transition-state theory on r2SCAN+rVV10 gives HfCl4 adsorbed on a full inhibitor layer of (dimethylamino)trimethylsilane (bound by SiMe3(NMe2) → SiC5H14N* + ½ H2; 2.0 per nm²), less one molecule per cell, on Co (0001), bare (lateral cell area: 1.47 nm²) (remark: not checked against measurements; with estimated vibrations) a Arrhenius activation energy of molecular desorption (250 °C) of 2.47 eV, a log10 of the prefactor of molecular desorption in s⁻¹ (250 °C) of 17.5, a log10 of the rate constant of molecular desorption in s⁻¹ (150 °C) of -11.9, a log10 of the rate constant of molecular desorption in s⁻¹ (250 °C) of -6.3 and a log10 of the rate constant of molecular desorption in s⁻¹ (350 °C) of -2.5.
HISS predicts that a N_O center in InGaZnO4 (indium gallium zinc oxide) in P2/m, monoclinic (cations ordered, O site, first shell of 3 In + 1 Zn with mean distance 2.12 Å, m_tot = 1 μB at q = +4 and 2 μB at q = +3, metastable (not lowest-energy) state at q = +3) (remark: it has rearranged away from the named sites; one charge is never the lowest (negative U); an unsure charge correction; such values missed their lab check) has a relaxation energy (charge +4, from the geometry of charge +3) of 1.21 eV, a Huang Rhys factor (charge +4, from the geometry of charge +3) of 49, an effective phonon energy (charge +4, along the +4/+3 configuration coordinate) of 21 meV, an effective phonon energy (charge +3, along the +4/+3 configuration coordinate) of 20 meV and an emission width at 0 K (hole capture at charge +3) of 0.47 eV.
r2SCAN with HSE06 band edges predicts that a Ti_Zr center in HfZrO4 (hafnium zirconium oxide) in Cmmm, orthorhombic (remark: less sure for a partly filled d or f shell; the carriers may be the host's own; a charge may not be stable; the host's gap may be too narrow; this method missed its lab check) has a transition level above valence band (-1/-2) of 4.91 eV and a transition level below conduction band (-1/-2) of 0.39 eV.
TASK predicts that an O vacancy near the interface of amorphous HfO2 on amorphous Al2O3 (1.0 Å into the amorphous Al2O3 from interface 2, at a site bonded to 2 Al + 1 Hf) (remark: one site in one model; not converged with the cell's size; a lower structure may be missing; the same calculation in HSE06 missed its lab check) has an effective correlation energy U (charge +1) of -1.35 eV.
r2SCAN predicts that a Si dangling bond (backed by two Si and one O) with B in place of the Si near the interface of HfO2 on Si(001) (top interface HfO2/Si(001), no. 1, 0.5 Å on the Si side) (remark: one site in one model; shallow levels aren't counted) has a stable charge across the gap of Si of 0.00 e.
PBEsol ΔSCF on r2SCAN+rVV10 geometries predicts that a surface Ti atom (bonded to 5 N, and to Cl of the adsorbate; 0.1 Å below the adsorbate-free surface's top heavy atom; one of 3 alike) beside intact adsorbed BCl3 on bare TiN (100) substrate (adsorption density 0.86 nm⁻²) (remark: its lab check passed, but had no case like this; its calibration, in a metal, may not carry over) has a core-level Ti 2p3/2 binding energy (from the Fermi level, calibrated to one measured line) of 454.79 eV.
HSE06 on r2SCAN+rVV10 geometries predicts that the (31-40) 180° domain wall in wurtzite AlN (IDB*, kink density 1 per 3.5 cells, wall displacement via kink migration, εxx = εyy = -3% with z along the polar axis) (remark: not checked against measurements; small changes of the gap are unreliable) has a computed band gap (of a single domain, on the supercell's k-mesh) of 6.1 eV, a computed band gap (with the walls, on the supercell's k-mesh) of 6.1 eV, a valence band edge relative to a single domain's of -0.03 eV and a conduction band edge relative to a single domain's of -0.02 eV.
LAK on r2SCAN geometries predicts that an O atom (bonded to 1 In, 1 Ga and 2 Zn; 3.84 Å from the defect) at interstitial H (charge -1; as a hydroxyl; nearest metals Zn at 2.5 Å, Zn at 2.6 Å, Zn at 2.7 Å, Ga at 2.8 Å and Ga at 2.8 Å) in a-In–Ga–Zn–O with cation ratio In:Ga:Zn = 1:3:6 (remark: such values missed their lab check; a learned potential made the glass; metals trap two of the electrons, and in HSE06 such forms are almost never as stable as charge +1; the sign means little, as η is near 1) has a quadrupole coupling C_Q of ¹⁷O of -3.29 MHz.
DD-PBE0 + transition-state theory with r2SCAN prefactors gives H_i defect in amorphous Ga-Zn oxide, cation ratio Ga:Zn = 1:2 (156-atom supercell, sample 6) (remark: a learned potential made the glass; the activation energy is too high, to judge by measurements; a lower path may be missing) an activation energy of the defect's diffusivity (charge +1, 100 to 400 °C) of 1.25 eV and a log10 of the diffusivity's Arrhenius prefactor in cm²/s (charge +1, 100 to 400 °C) of -0.6.
r2SCAN+rVV10 gives SiCl2 on Ru(0001) with every fcc hollow filled by H (molecularly adsorbed at 0.99 per nm²) (remark: a lower site may have been missed; a bond of the surface opens) a net Bader charge on the adsorbate of 0.59 e and a work function change on adsorption of 0.21 eV.
r2SCAN-D4//ωB97X-D3(BJ) gives NbF5 + HCOOH → Nb(HCOO)F4 + HF (gas-phase protonolysis) (remark: the same calculation in ωB97M-V missed its lab check on transition metals' reaction enthalpies) a reaction enthalpy at 298 K of 12.7 kJ/mol.
rev-vdW-DF2 gives the Si-terminated PtSi(011) slab with As substituted at one Si site 5.1 Å below the surface (axis convention b < a < c) (remark: this method missed its lab check on pure metals) a substitution energy (As taken from gaseous AsH3 minus 3/2 H2, Si returned to solid Si) of 0.33 eV.